CaSc2Pd9 (space group R-3m) was studied in r2SCAN meta-GGA, where its magnitude of e²qQ/h at the Sc site equals 4.94 MHz and its highest NQR transition frequency for Sc equals 1.06 MHz.
Within r²SCAN+rVV10, CsRb2AlBi2 (space group Ibam) is found to have a magnitude of e²qQ/h at the Rb site of 17.3 MHz, a highest NQR transition frequency for Rb of 9.17 MHz, a principal component of the electric field gradient at the aluminum site of 0.159 ×10²¹ V/m², an EFG asymmetry (Al) of 0.20, a magnitude of e²qQ/h at the Al site of 0.565 MHz and a highest NQR transition frequency for Al of 0.168 MHz.
Hf2Mn2Al (space group P4/mbm) was studied in r2SCAN meta-GGA, where its magnitude of e²qQ/h at the Mn site equals 18.2 MHz, its highest NQR transition frequency for Mn equals 5.38 MHz, its principal component of the electric field gradient at the aluminum site equals 2.63 ×10²¹ V/m², its EFG asymmetry (Al) equals 0.00, its magnitude of e²qQ/h at the Al site equals 9.32 MHz and its highest NQR transition frequency for Al equals 2.80 MHz.
Ni2AuAl (space group Pmmn) was studied in r2SCAN meta-GGA, where its magnitude of e²qQ/h at the Al site equals 1.04 MHz and its highest NQR transition frequency for Al equals 0.308 MHz.